## CaCd2As2 (P-3m1)
PBEsol+D3(BJ) results
softest optical mode frequency at q = 0 (negative if unstable): 68.37 cm⁻¹